Relaxed structures from a DFT study of these cases:
- an N vacancy with added 2 H near the interface of pseudomorphic Al0.25Ga0.75N on GaN(0001)
- an N vacancy near the interface of pseudomorphic Al0.25Ga0.75N on GaN(0001)

They can include metastable forms and reference structures, such as a clean host or a free molecule. Learned potentials proposed many of the starting structures, and made any amorphous part.

A periodic cell (Al20Ga140H2N159, net moment 1 μB), relaxed in r2SCAN:
321
Lattice="12.7344 0 0 0 11.0283 0 0 0 25.7721" pbc="T T T"
N 3.18 1.838 0.668
N 6.363 1.84 0.713
N 9.547 1.838 0.667
N 12.731 1.84 0.713
N 1.587 4.593 0.713
N 4.773 4.594 0.713
N 7.953 4.594 0.713
N 11.141 4.594 0.713
N 3.18 7.354 0.714
N 6.363 7.353 0.668
N 9.547 7.354 0.712
N 12.731 7.352 0.667
N 1.591 10.108 0.714
N 4.77 10.108 0.715
N 7.956 10.108 0.712
N 11.137 10.108 0.712
Ga 1.594 0.922 1.338
Ga 4.766 0.922 1.338
Ga 7.959 0.922 1.336
Ga 11.134 0.922 1.335
Ga 3.18 3.67 1.337
Ga 6.362 3.676 1.349
Ga 9.546 3.67 1.336
Ga 12.731 3.676 1.348
Ga 1.583 6.435 1.337
Ga 4.776 6.436 1.338
Ga 7.949 6.436 1.336
Ga 11.144 6.436 1.336
Ga 6.363 9.184 1.338
Ga 9.546 9.191 1.347
Ga 12.731 9.184 1.335
Ga 3.18 9.189 1.35
N 1.588 0.92 3.293
N 4.766 0.92 3.294
N 7.951 0.92 3.29
N 11.134 0.92 3.29
N 3.176 3.674 3.293
N 6.357 3.675 3.299
N 9.542 3.674 3.29
N 12.727 3.676 3.3
N 1.584 6.433 3.291
N 4.769 6.433 3.294
N 7.948 6.435 3.29
N 11.137 6.436 3.291
N 3.178 9.189 3.301
N 6.359 9.188 3.293
N 9.542 9.192 3.297
N 12.728 9.188 3.29
Ga 3.178 1.839 3.933
Ga 6.359 1.837 3.931
Ga 9.542 1.836 3.926
Ga 12.727 1.836 3.927
Ga 1.585 4.595 3.928
Ga 4.766 4.595 3.932
Ga 7.949 4.597 3.925
Ga 11.133 4.596 3.925
Ga 3.176 7.35 3.931
Ga 6.358 7.353 3.934
Ga 9.54 7.353 3.924
Ga 12.729 7.353 3.928
Ga 1.585 10.109 3.928
Ga 4.769 10.11 3.931
Ga 7.95 10.11 3.929
Ga 11.136 10.109 3.925
N 3.176 1.84 5.887
N 6.356 1.839 5.886
N 9.538 1.835 5.877
N 12.725 1.835 5.883
N 1.581 4.595 5.884
N 4.761 4.595 5.887
N 7.941 4.598 5.877
N 11.129 4.597 5.881
N 3.173 7.35 5.887
N 6.354 7.353 5.887
N 9.535 7.356 5.876
N 12.729 7.354 5.88
N 1.584 10.107 5.883
N 4.766 10.11 5.887
N 7.947 10.111 5.884
N 11.133 10.107 5.879
Ga 1.586 0.916 6.515
Ga 4.766 0.919 6.525
Ga 7.947 0.92 6.522
Ga 11.129 0.916 6.511
Ga 3.17 3.677 6.527
Ga 6.353 3.677 6.523
Ga 9.53 3.674 6.503
Ga 12.722 3.676 6.513
Ga 1.581 6.431 6.523
Ga 4.764 6.432 6.525
Ga 7.947 6.434 6.518
Ga 11.13 6.443 6.502
Ga 3.175 9.188 6.523
Ga 6.357 9.191 6.523
Ga 9.539 9.193 6.518
Ga 12.725 9.191 6.518
N 9.517 3.671 8.449
N 11.126 6.456 8.448
N 1.59 0.913 8.467
N 4.764 0.919 8.48
N 7.947 0.923 8.476
N 11.124 0.915 8.464
N 3.162 3.677 8.485
N 6.346 3.677 8.48
N 12.712 3.674 8.472
N 1.578 6.426 8.481
N 4.762 6.431 8.479
N 7.944 6.434 8.471
N 3.175 9.184 8.479
N 6.356 9.192 8.477
N 9.537 9.198 8.474
N 12.724 9.192 8.472
Ga 11.098 4.614 9.047
Ga 3.174 1.838 9.118
Ga 6.356 1.839 9.117
Ga 9.54 1.843 9.108
Ga 12.724 1.82 9.079
Ga 1.568 4.59 9.119
Ga 4.755 4.595 9.122
Ga 7.94 4.598 9.111
Ga 3.171 7.346 9.118
Ga 6.353 7.354 9.113
Ga 9.533 7.359 9.103
Ga 12.721 7.354 9.106
Ga 1.583 10.104 9.111
Ga 4.766 10.109 9.117
Ga 7.946 10.115 9.114
Ga 11.133 10.11 9.113
N 12.732 1.802 11.033
N 11.065 4.641 10.969
N 3.177 1.839 11.072
N 6.361 1.839 11.073
N 9.552 1.849 11.066
N 1.539 4.574 11.102
N 4.745 4.593 11.078
N 7.936 4.602 11.067
N 3.167 7.334 11.073
N 6.351 7.356 11.066
N 9.526 7.368 11.056
N 12.725 7.351 11.059
N 1.587 10.097 11.064
N 4.769 10.11 11.073
N 7.947 10.123 11.07
N 11.139 10.111 11.072
Ga 12.624 3.656 11.561
Ga 1.598 0.903 11.705
Ga 4.771 0.92 11.715
Ga 7.959 0.932 11.711
Ga 11.14 0.921 11.708
Ga 3.155 3.672 11.736
Ga 6.349 3.68 11.701
Ga 9.535 3.694 11.705
Ga 1.57 6.423 11.719
Ga 4.766 6.43 11.715
Ga 7.943 6.441 11.706
Ga 11.118 6.451 11.681
Ga 3.18 9.178 11.698
Ga 6.362 9.193 11.712
Ga 9.539 9.201 11.696
Ga 12.729 9.185 11.71
H 12.079 3.826 13.102
N 6.377 3.681 13.648
N 11.142 6.526 13.639
N 3.213 9.161 13.645
N 9.547 9.22 13.643
N 1.697 0.843 13.659
N 4.765 0.94 13.675
N 8.013 0.957 13.671
N 11.149 0.956 13.675
N 3.199 3.65 13.692
N 9.556 3.672 13.672
N 1.567 6.448 13.677
N 4.818 6.446 13.675
N 7.924 6.463 13.667
N 0.008 9.148 13.672
N 6.377 9.163 13.672
H 0.711 3.211 14.102
Ga 0.096 1.703 14.32
Al 3.201 1.834 14.281
Ga 6.384 1.846 14.29
Al 9.578 1.867 14.276
Ga 4.791 4.594 14.296
Ga 7.962 4.607 14.289
Ga 11.154 4.692 14.274
Ga 3.202 7.338 14.295
Al 12.731 7.344 14.277
Al 6.369 7.36 14.277
Ga 9.53 7.386 14.284
Ga 1.625 10.05 14.294
Ga 4.785 10.111 14.289
Ga 7.962 10.131 14.289
Ga 11.15 10.106 14.289
Ga 1.612 4.619 14.395
N 3.193 1.837 16.177
N 9.563 1.84 16.17
N 6.378 1.876 16.247
N 7.937 4.581 16.246
N 11.183 4.574 16.241
N 0.008 7.35 16.173
N 6.374 7.355 16.172
N 9.556 7.391 16.243
N 4.752 10.092 16.247
N 7.997 10.096 16.246
N 11.118 10.089 16.245
N 0.011 1.848 16.267
N 1.603 4.592 16.334
N 4.823 4.577 16.254
N 3.195 7.386 16.252
N 1.635 10.079 16.252
Al 0.018 3.672 16.84
Ga 9.558 3.67 16.848
Al 9.555 9.192 16.847
Ga 1.619 0.909 16.868
Ga 4.782 0.921 16.852
Ga 7.975 0.926 16.85
Ga 11.138 0.917 16.861
Ga 3.215 3.662 16.881
Al 6.381 3.677 16.851
Ga 4.792 6.435 16.858
Ga 7.959 6.439 16.852
Ga 11.156 6.44 16.853
Ga 1.597 6.454 16.881
Ga 0.006 9.181 16.854
Al 3.197 9.186 16.854
Ga 6.375 9.185 16.851
N 0.004 3.671 18.737
N 6.376 3.676 18.742
N 3.192 9.189 18.744
N 9.556 9.19 18.738
N 1.636 0.933 18.819
N 4.751 0.936 18.81
N 7.999 0.938 18.808
N 11.113 0.935 18.814
N 3.2 3.632 18.831
N 9.557 3.637 18.807
N 1.565 6.46 18.831
N 4.816 6.451 18.814
N 7.932 6.452 18.808
N 11.181 6.452 18.809
N 0.004 9.152 18.811
N 6.374 9.152 18.808
Ga 0.006 1.842 19.414
Al 3.195 1.833 19.424
Ga 6.375 1.844 19.415
Al 9.556 1.838 19.414
Ga 1.593 4.589 19.411
Ga 4.793 4.592 19.423
Ga 7.961 4.592 19.414
Ga 11.155 4.589 19.411
Al 0.003 7.354 19.421
Ga 3.193 7.36 19.424
Al 6.374 7.352 19.414
Ga 9.556 7.358 19.413
Ga 1.604 10.101 19.419
Ga 4.778 10.105 19.416
Ga 7.971 10.107 19.413
Ga 11.141 10.104 19.417
N 3.188 1.834 21.309
N 9.554 1.838 21.302
N 0.001 7.352 21.307
N 6.371 7.352 21.302
N 0.004 1.874 21.372
N 6.371 1.875 21.372
N 1.562 4.574 21.371
N 4.814 4.577 21.378
N 7.93 4.576 21.371
N 11.179 4.575 21.37
N 3.189 7.39 21.379
N 9.554 7.39 21.371
N 1.628 10.088 21.375
N 4.746 10.089 21.373
N 7.995 10.09 21.37
N 11.112 10.089 21.373
Ga 1.601 0.921 21.978
Ga 4.774 0.921 21.979
Ga 7.969 0.922 21.975
Ga 11.139 0.922 21.975
Al 0.003 3.675 21.975
Ga 3.187 3.668 21.976
Al 6.372 3.675 21.978
Ga 9.554 3.669 21.975
Ga 1.588 6.435 21.975
Ga 4.787 6.437 21.979
Ga 7.955 6.436 21.975
Ga 11.15 6.435 21.976
Ga 0.002 9.182 21.979
Al 3.187 9.19 21.98
Ga 6.371 9.182 21.976
Al 9.553 9.19 21.976
N 1.626 0.938 23.933
N 4.741 0.938 23.933
N 7.994 0.939 23.931
N 11.107 0.939 23.931
N 3.184 3.635 23.932
N 9.551 3.636 23.931
N 0 3.675 23.867
N 6.368 3.675 23.869
N 1.557 6.452 23.931
N 4.811 6.453 23.934
N 7.924 6.453 23.931
N 11.177 6.452 23.931
N 0 9.15 23.933
N 6.367 9.149 23.931
N 3.184 9.19 23.871
N 9.55 9.19 23.868
Ga 0 1.842 24.533
Al 3.183 1.838 24.543
Ga 6.367 1.842 24.534
Al 9.55 1.838 24.541
Ga 1.588 4.592 24.533
Ga 4.779 4.592 24.534
Ga 7.955 4.593 24.533
Ga 11.146 4.592 24.533
Al -0.001 7.351 24.542
Ga 3.183 7.356 24.534
Al 6.367 7.352 24.543
Ga 9.55 7.356 24.533
Ga 1.596 10.107 24.535
Ga 4.772 10.106 24.535
Ga 7.962 10.107 24.533
Ga 11.138 10.107 24.533

A periodic cell (Al20Ga140H2N159, charge -1), relaxed in r2SCAN:
321
Lattice="12.7344 0 0 0 11.0283 0 0 0 25.7721" pbc="T T T"
N -0.001 1.839 0.707
N 3.183 1.837 0.661
N 6.367 1.839 0.709
N 9.55 1.837 0.663
N 1.589 4.593 0.707
N 4.777 4.593 0.708
N 7.957 4.593 0.709
N 11.144 4.593 0.707
N -0.001 7.351 0.661
N 3.183 7.353 0.707
N 6.367 7.351 0.665
N 9.55 7.353 0.709
N 1.593 10.107 0.706
N 4.773 10.107 0.707
N 7.96 10.107 0.71
N 11.14 10.107 0.71
Ga 1.596 0.921 1.332
Ga 4.77 0.921 1.333
Ga 7.965 0.921 1.336
Ga 11.137 0.921 1.335
Ga -0.001 3.675 1.345
Ga 3.183 3.669 1.333
Ga 6.368 3.675 1.347
Ga 9.551 3.669 1.335
Ga 1.585 6.435 1.333
Ga 4.78 6.435 1.334
Ga 7.955 6.434 1.337
Ga 11.147 6.434 1.334
Ga 0 9.182 1.334
Ga 3.183 9.189 1.344
Ga 6.367 9.183 1.335
Ga 9.551 9.188 1.348
N 1.597 0.916 3.286
N 4.779 0.917 3.287
N 7.967 0.917 3.29
N 11.144 0.917 3.29
N 0.004 3.672 3.295
N 3.189 3.671 3.286
N 6.374 3.673 3.297
N 9.556 3.671 3.289
N 1.593 6.431 3.288
N 4.782 6.431 3.288
N 7.963 6.43 3.292
N 11.148 6.429 3.288
N 0.003 9.183 3.288
N 3.188 9.187 3.293
N 6.372 9.185 3.289
N 9.555 9.184 3.299
Ga 0.005 1.833 3.93
Ga 3.189 1.833 3.929
Ga 6.373 1.833 3.93
Ga 9.556 1.837 3.938
Ga 1.597 4.591 3.929
Ga 4.781 4.592 3.928
Ga 7.968 4.591 3.935
Ga 11.147 4.591 3.933
Ga 0.002 7.346 3.935
Ga 3.188 7.348 3.927
Ga 6.373 7.348 3.933
Ga 9.558 7.345 3.936
Ga 1.595 10.105 3.927
Ga 4.781 10.106 3.928
Ga 7.964 10.106 3.932
Ga 11.148 10.105 3.93
N 0.009 1.831 5.88
N 3.194 1.83 5.876
N 6.378 1.832 5.882
N 9.56 1.838 5.888
N 1.603 4.589 5.879
N 4.789 4.59 5.878
N 7.976 4.588 5.889
N 11.154 4.588 5.883
N 0.003 7.342 5.885
N 3.193 7.346 5.877
N 6.379 7.347 5.883
N 9.564 7.341 5.889
N 1.599 10.1 5.877
N 4.785 10.104 5.88
N 7.969 10.104 5.883
N 11.15 10.102 5.881
Ga 1.602 0.91 6.518
Ga 4.786 0.914 6.523
Ga 7.97 0.915 6.528
Ga 11.15 0.912 6.524
Ga 0.01 3.669 6.527
Ga 3.197 3.669 6.517
Ga 6.381 3.671 6.526
Ga 9.571 3.674 6.544
Ga 1.601 6.428 6.521
Ga 4.785 6.427 6.521
Ga 7.97 6.426 6.528
Ga 11.153 6.416 6.543
Ga 0.008 9.181 6.524
Ga 3.192 9.185 6.52
Ga 6.377 9.186 6.524
Ga 9.56 9.181 6.527
N 1.61 0.905 8.462
N 4.791 0.913 8.472
N 7.973 0.914 8.477
N 11.149 0.907 8.469
N 0.022 3.662 8.473
N 3.207 3.666 8.46
N 6.388 3.67 8.477
N 9.584 3.676 8.5
N 1.603 6.431 8.465
N 4.789 6.427 8.468
N 7.97 6.426 8.476
N 11.156 6.403 8.498
N 0.009 9.178 8.471
N 3.196 9.185 8.47
N 6.378 9.185 8.474
N 9.56 9.176 8.477
Ga 0.016 1.823 9.112
Ga 3.195 1.831 9.11
Ga 6.381 1.832 9.119
Ga 9.566 1.834 9.126
Ga 1.614 4.588 9.108
Ga 4.791 4.589 9.113
Ga 7.983 4.59 9.126
Ga 0.01 7.34 9.122
Ga 3.196 7.345 9.11
Ga 6.379 7.346 9.115
Ga 9.565 7.335 9.126
Ga 1.6 10.099 9.115
Ga 4.787 10.105 9.116
Ga 7.97 10.104 9.119
Ga 11.154 10.098 9.116
Ga 11.193 4.566 9.192
N 0.018 1.78 11.034
N 1.653 4.606 11.029
N 3.194 1.831 11.057
N 6.379 1.834 11.071
N 9.561 1.837 11.072
N 4.803 4.596 11.061
N 7.986 4.594 11.074
N 0.003 7.337 11.068
N 9.56 7.331 11.073
N 3.206 7.353 11.055
N 6.378 7.353 11.064
N 1.6 10.086 11.064
N 4.787 10.112 11.067
N 7.964 10.109 11.07
N 11.147 10.085 11.061
N 11.233 4.542 11.169
Ga 1.603 0.897 11.705
Ga 4.781 0.921 11.711
Ga 7.973 0.922 11.718
Ga 11.152 0.9 11.701
Ga 3.208 3.675 11.703
Ga 6.386 3.676 11.702
Ga 9.584 3.677 11.741
Ga 1.61 6.43 11.696
Ga 4.786 6.432 11.707
Ga 7.963 6.43 11.718
Ga 11.154 6.404 11.739
Ga 0.004 9.171 11.713
Ga 3.195 9.184 11.699
Ga 6.373 9.19 11.712
Ga 9.555 9.176 11.701
Ga 0.174 3.578 11.893
N 11.073 0.872 13.645
N 6.335 3.684 13.645
N 1.594 6.508 13.64
N 3.191 9.204 13.644
N 9.514 9.204 13.644
N 1.626 0.907 13.662
N 4.74 0.948 13.669
N 7.98 0.958 13.676
N 3.199 3.646 13.659
N 9.455 3.675 13.684
N 4.804 6.461 13.667
N 7.892 6.467 13.676
N 11.09 6.512 13.681
N 12.724 9.137 13.671
N 6.356 9.17 13.672
Ga 12.704 1.872 14.188
H 11.722 3.183 14.226
Ga 1.535 4.593 14.179
H 12.646 4.804 14.244
Al 3.167 1.845 14.262
Ga 6.357 1.853 14.286
Al 9.561 1.861 14.269
Ga 4.755 4.607 14.287
Ga 7.898 4.614 14.295
Al 12.718 7.322 14.266
Ga 3.186 7.369 14.277
Al 6.347 7.37 14.276
Ga 9.498 7.389 14.294
Ga 1.58 10.096 14.281
Ga 4.766 10.126 14.285
Ga 7.945 10.135 14.285
Ga 11.127 10.087 14.278
Ga 11.003 4.672 14.427
N 3.175 1.84 16.16
N 0.002 1.882 16.212
N 6.353 1.885 16.248
N 9.539 1.854 16.172
N 1.547 4.566 16.21
N 4.785 4.587 16.247
N 12.712 7.349 16.169
N 3.168 7.394 16.241
N 6.346 7.365 16.174
N 1.61 10.091 16.243
N 4.73 10.099 16.246
N 7.971 10.108 16.247
N 11.097 10.094 16.244
N 7.888 4.592 16.259
N 9.516 7.413 16.258
N 11.086 4.624 16.375
Ga 1.58 0.932 16.823
Ga 4.754 0.931 16.841
Ga 7.954 0.937 16.843
Ga 11.138 0.938 16.819
Ga 3.154 3.674 16.826
Al 6.337 3.686 16.848
Al 12.7 3.692 16.813
Ga 1.567 6.422 16.817
Ga 4.761 6.444 16.845
Al 3.168 9.194 16.838
Ga 6.352 9.195 16.846
Al 9.531 9.21 16.846
Ga 12.722 9.184 16.836
Ga 9.496 3.674 16.886
Ga 7.929 6.449 16.855
Ga 11.116 6.478 16.884
N 6.346 3.682 18.743
N 12.717 3.682 18.724
N 3.171 9.195 18.734
N 9.534 9.203 18.742
N 1.613 0.944 18.795
N 4.729 0.943 18.804
N 7.977 0.945 18.807
N 11.097 0.947 18.794
N 3.167 3.642 18.797
N 9.517 3.638 18.84
N 1.543 6.455 18.792
N 4.793 6.458 18.807
N 7.909 6.46 18.817
N 11.157 6.477 18.838
N 6.353 9.159 18.808
N 12.723 9.158 18.802
Al 3.168 1.844 19.397
Al 9.538 1.838 19.411
Ga 6.353 1.85 19.407
Ga 12.723 1.853 19.392
Ga 1.568 4.595 19.393
Ga 4.759 4.596 19.404
Ga 7.928 4.6 19.421
Ga 11.131 4.6 19.394
Ga 3.165 7.361 19.398
Al 6.35 7.359 19.409
Ga 9.531 7.374 19.419
Al 12.726 7.361 19.408
Ga 1.584 10.115 19.397
Ga 4.755 10.112 19.404
Ga 7.949 10.115 19.408
Ga 11.127 10.116 19.399
N 3.174 1.842 21.292
N 9.542 1.837 21.302
N 6.355 7.357 21.3
N 12.729 7.358 21.3
N 6.357 1.88 21.369
N 12.725 1.88 21.36
N 1.548 4.58 21.36
N 4.796 4.58 21.367
N 7.911 4.582 21.379
N 11.165 4.58 21.363
N 3.172 7.394 21.363
N 9.537 7.397 21.378
N 1.615 10.095 21.362
N 4.732 10.094 21.366
N 7.981 10.095 21.37
N 11.101 10.094 21.364
Ga 1.588 0.927 21.962
Ga 4.758 0.927 21.965
Ga 7.955 0.926 21.971
Ga 11.13 0.926 21.966
Ga 3.171 3.672 21.963
Al 6.354 3.68 21.972
Ga 9.542 3.672 21.964
Al 12.723 3.68 21.962
Ga 1.577 6.438 21.965
Ga 4.769 6.44 21.966
Ga 7.94 6.442 21.974
Ga 11.14 6.44 21.963
Al 3.173 9.193 21.965
Ga 6.356 9.188 21.969
Al 9.542 9.197 21.971
Ga 12.726 9.188 21.965
N 1.621 0.941 23.923
N 4.734 0.94 23.925
N 7.988 0.941 23.929
N 11.103 0.941 23.926
N 3.177 3.637 23.924
N 9.545 3.637 23.925
N 6.36 3.677 23.866
N 12.728 3.677 23.859
N 1.552 6.454 23.925
N 4.804 6.455 23.926
N 7.918 6.456 23.931
N 11.172 6.455 23.924
N 3.178 9.191 23.86
N 6.362 9.152 23.928
N 9.546 9.194 23.866
N 12.729 9.152 23.925
Al 3.178 1.839 24.534
Ga 6.361 1.843 24.529
Al 9.547 1.84 24.536
Ga 12.73 1.844 24.526
Ga 1.582 4.594 24.525
Ga 4.772 4.594 24.527
Ga 7.95 4.594 24.528
Ga 11.141 4.594 24.525
Ga 3.178 7.358 24.526
Al 6.362 7.354 24.538
Ga 9.547 7.358 24.528
Al 12.729 7.353 24.534
Ga 1.59 10.109 24.525
Ga 4.766 10.108 24.526
Ga 7.958 10.109 24.53
Ga 11.135 10.109 24.529

A periodic cell (Al20Ga140H2N159, net moment 1 μB), relaxed in r2SCAN:
321
Lattice="12.7344 0 0 0 11.0283 0 0 0 25.7721" pbc="T T T"
N 3.178 1.839 0.667
N 6.362 1.841 0.713
N 9.545 1.839 0.668
N 12.728 1.84 0.713
N 1.584 4.595 0.713
N 4.772 4.595 0.713
N 7.952 4.595 0.714
N 11.139 4.594 0.713
N 3.178 7.354 0.713
N 6.362 7.353 0.669
N 9.545 7.354 0.713
N 12.729 7.352 0.667
N 1.588 10.108 0.712
N 4.769 10.109 0.712
N 7.954 10.108 0.714
N 11.134 10.108 0.714
Ga 1.591 0.922 1.335
Ga 4.765 0.922 1.336
Ga 7.958 0.922 1.337
Ga 11.131 0.922 1.337
Ga 3.178 3.671 1.336
Ga 6.362 3.676 1.349
Ga 9.545 3.671 1.337
Ga 12.729 3.676 1.348
Ga 1.581 6.436 1.337
Ga 4.775 6.436 1.337
Ga 7.948 6.436 1.339
Ga 11.142 6.436 1.337
Ga 3.179 9.19 1.347
Ga 6.361 9.184 1.339
Ga 9.544 9.189 1.349
Ga 12.729 9.184 1.335
N 1.589 0.916 3.29
N 4.771 0.917 3.29
N 7.955 0.917 3.292
N 11.135 0.916 3.292
N 3.18 3.672 3.291
N 6.364 3.673 3.3
N 9.546 3.672 3.292
N 12.73 3.673 3.3
N 1.586 6.432 3.292
N 4.774 6.432 3.292
N 7.953 6.431 3.294
N 11.139 6.431 3.292
N 3.181 9.187 3.297
N 6.363 9.185 3.293
N 9.544 9.185 3.299
N 12.729 9.184 3.289
Ga 3.182 1.835 3.926
Ga 6.363 1.834 3.93
Ga 9.544 1.836 3.93
Ga 12.73 1.833 3.926
Ga 1.59 4.593 3.927
Ga 4.772 4.593 3.928
Ga 7.956 4.592 3.932
Ga 11.137 4.592 3.928
Ga 3.181 7.349 3.927
Ga 6.364 7.349 3.934
Ga 9.546 7.347 3.931
Ga 12.729 7.348 3.931
Ga 1.587 10.104 3.923
Ga 4.772 10.107 3.929
Ga 7.954 10.106 3.93
Ga 11.138 10.103 3.925
N 3.185 1.832 5.877
N 6.364 1.833 5.885
N 9.543 1.835 5.882
N 12.731 1.829 5.881
N 1.592 4.59 5.883
N 4.776 4.591 5.882
N 7.958 4.59 5.888
N 11.14 4.589 5.884
N 3.184 7.347 5.882
N 6.366 7.347 5.888
N 9.549 7.342 5.887
N 12.729 7.345 5.884
N 1.589 10.097 5.876
N 4.774 10.105 5.884
N 7.955 10.104 5.885
N 11.138 10.096 5.878
Ga 1.596 0.907 6.502
Ga 4.773 0.914 6.522
Ga 7.954 0.913 6.522
Ga 11.131 0.906 6.503
Ga 3.186 3.669 6.512
Ga 6.366 3.671 6.524
Ga 9.549 3.671 6.523
Ga 12.733 3.67 6.512
Ga 1.59 6.432 6.513
Ga 4.774 6.427 6.521
Ga 7.956 6.427 6.525
Ga 11.14 6.424 6.525
Ga 3.182 9.185 6.519
Ga 6.364 9.185 6.523
Ga 9.546 9.18 6.521
Ga 12.731 9.183 6.518
N 1.604 0.898 8.449
N 11.121 0.897 8.449
N 4.772 0.915 8.476
N 7.953 0.911 8.476
N 0.005 3.661 8.472
N 3.191 3.666 8.465
N 6.369 3.67 8.481
N 9.554 3.67 8.481
N 1.591 6.436 8.466
N 4.776 6.426 8.476
N 7.957 6.424 8.48
N 11.142 6.417 8.483
N 3.184 9.184 8.475
N 6.364 9.184 8.477
N 9.543 9.173 8.477
N 12.731 9.18 8.472
Ga 12.73 1.793 9.047
Ga 3.177 1.831 9.109
Ga 6.363 1.831 9.116
Ga 9.546 1.828 9.107
Ga 1.606 4.597 9.079
Ga 4.776 4.59 9.115
Ga 7.961 4.588 9.119
Ga 11.149 4.58 9.118
Ga 3.186 7.348 9.11
Ga 6.366 7.346 9.114
Ga 9.55 7.336 9.121
Ga 12.732 7.343 9.114
Ga 1.589 10.098 9.11
Ga 4.774 10.107 9.114
Ga 7.955 10.102 9.115
Ga 11.136 10.093 9.105
N 12.722 1.751 10.969
N 1.618 4.611 11.032
N 3.167 1.838 11.066
N 6.36 1.833 11.072
N 9.543 1.831 11.06
N 4.774 4.594 11.074
N 7.969 4.588 11.075
N 11.175 4.56 11.101
N 9.556 7.325 11.076
N 12.729 7.34 11.068
N 3.19 7.352 11.063
N 6.368 7.35 11.068
N 1.586 10.094 11.067
N 4.775 10.115 11.069
N 7.954 10.104 11.071
N 11.133 10.083 11.058
Ga 0.062 3.593 11.559
Ga 1.575 0.904 11.706
Ga 4.762 0.924 11.711
Ga 7.953 0.915 11.712
Ga 11.127 0.892 11.682
Ga 3.179 3.677 11.708
Ga 6.368 3.673 11.7
Ga 9.559 3.662 11.72
Ga 1.595 6.445 11.704
Ga 4.776 6.435 11.71
Ga 7.955 6.426 11.716
Ga 11.15 6.41 11.734
Ga 3.183 9.192 11.697
Ga 6.361 9.189 11.712
Ga 9.543 9.171 11.699
Ga 12.726 9.178 11.709
H 0.191 3.042 13.099
N 11.048 0.88 13.64
N 6.348 3.685 13.647
N 3.187 9.232 13.643
N 9.522 9.178 13.645
N 1.584 0.936 13.673
N 7.968 0.946 13.673
N 4.718 0.966 13.671
N 9.533 3.646 13.676
N 3.144 3.668 13.675
N 4.803 6.464 13.672
N 7.912 6.452 13.676
N 11.149 6.453 13.691
N 1.6 6.559 13.658
N 6.352 9.167 13.673
N 12.717 9.156 13.67
H 0.039 4.521 14.118
Ga 6.348 1.85 14.29
Al 9.538 1.84 14.276
Ga 12.632 1.806 14.274
Al 3.14 1.853 14.276
Ga 4.766 4.609 14.292
Ga 7.937 4.601 14.294
Ga 1.653 4.745 14.323
Ga 3.21 7.412 14.293
Al 6.361 7.364 14.278
Ga 9.53 7.352 14.296
Al 12.723 7.36 14.28
Ga 1.575 10.114 14.288
Ga 4.769 10.141 14.289
Ga 7.946 10.118 14.288
Ga 11.114 10.082 14.286
Ga 11.098 4.596 14.396
N 9.537 1.848 16.173
N 3.169 1.851 16.171
N 6.354 1.886 16.247
N 12.723 1.887 16.24
N 4.795 4.59 16.247
N 6.358 7.363 16.173
N 12.723 7.361 16.177
N 1.612 10.1 16.246
N 4.736 10.107 16.246
N 7.977 10.103 16.246
N 11.098 10.099 16.246
N 1.571 4.602 16.271
N 7.911 4.586 16.251
N 11.129 4.607 16.335
N 3.181 7.408 16.251
N 9.534 7.403 16.253
Ga 1.586 0.933 16.848
Al 12.72 3.696 16.841
Ga 4.756 0.936 16.851
Ga 7.95 0.932 16.851
Ga 11.12 0.932 16.853
Ga 3.179 3.677 16.863
Al 6.353 3.686 16.851
Ga 9.52 3.672 16.881
Ga 4.773 6.449 16.855
Ga 7.941 6.446 16.857
Ga 1.58 6.465 16.869
Ga 11.131 6.469 16.88
Al 3.176 9.208 16.851
Ga 6.356 9.195 16.852
Al 9.535 9.203 16.851
Ga 12.723 9.195 16.852
N 6.355 3.686 18.742
N 12.728 3.686 18.738
N 3.174 9.202 18.741
N 9.539 9.201 18.742
N 1.615 0.948 18.807
N 4.732 0.948 18.808
N 7.98 0.947 18.809
N 11.098 0.948 18.809
N 3.176 3.646 18.816
N 9.532 3.642 18.83
N 1.55 6.467 18.82
N 4.799 6.461 18.811
N 7.916 6.461 18.814
N 11.166 6.472 18.831
N 6.356 9.161 18.809
N 12.725 9.163 18.81
Al 3.174 1.846 19.415
Al 9.538 1.843 19.42
Ga 6.356 1.854 19.415
Ga 12.725 1.855 19.412
Ga 1.577 4.601 19.415
Ga 4.772 4.601 19.419
Ga 7.939 4.601 19.423
Ga 11.138 4.601 19.411
Ga 3.177 7.371 19.418
Al 6.357 7.362 19.415
Ga 9.537 7.372 19.423
Al 12.726 7.367 19.424
Ga 1.588 10.117 19.414
Ga 4.761 10.117 19.414
Ga 7.953 10.115 19.415
Ga 11.127 10.115 19.415
N 3.175 1.844 21.303
N 9.542 1.842 21.307
N 6.358 7.359 21.303
N 12.728 7.361 21.309
N 6.358 1.883 21.372
N 12.726 1.883 21.37
N 1.55 4.583 21.372
N 4.8 4.583 21.375
N 7.915 4.583 21.378
N 11.167 4.582 21.371
N 3.177 7.398 21.374
N 9.54 7.398 21.378
N 1.616 10.098 21.372
N 4.734 10.097 21.372
N 7.983 10.097 21.372
N 11.101 10.097 21.372
Ga 1.589 0.93 21.975
Ga 4.76 0.929 21.976
Ga 7.955 0.928 21.978
Ga 11.128 0.929 21.976
Ga 3.175 3.675 21.976
Al 6.358 3.682 21.979
Ga 9.543 3.675 21.975
Al 12.725 3.683 21.975
Ga 1.578 6.443 21.977
Ga 4.774 6.444 21.978
Ga 7.942 6.444 21.979
Ga 11.14 6.443 21.975
Al 3.175 9.198 21.977
Ga 6.358 9.189 21.976
Al 9.542 9.198 21.979
Ga 12.726 9.191 21.978
N 1.619 0.943 23.931
N 4.733 0.943 23.931
N 7.986 0.942 23.933
N 11.101 0.943 23.932
N 3.176 3.639 23.931
N 9.543 3.639 23.931
N 6.359 3.679 23.87
N 12.727 3.68 23.867
N 1.551 6.457 23.932
N 4.803 6.457 23.933
N 7.916 6.457 23.934
N 11.17 6.457 23.931
N 3.176 9.194 23.868
N 6.36 9.153 23.931
N 9.543 9.194 23.87
N 12.727 9.154 23.933
Al 3.177 1.841 24.542
Ga 6.36 1.846 24.534
Al 9.544 1.841 24.542
Ga 12.727 1.846 24.533
Ga 1.581 4.596 24.533
Ga 4.772 4.596 24.534
Ga 7.948 4.596 24.534
Ga 11.139 4.596 24.533
Ga 3.177 7.36 24.534
Al 6.36 7.356 24.544
Ga 9.544 7.36 24.534
Al 12.727 7.355 24.541
Ga 1.589 10.111 24.533
Ga 4.765 10.11 24.533
Ga 7.955 10.11 24.534
Ga 11.131 10.111 24.534
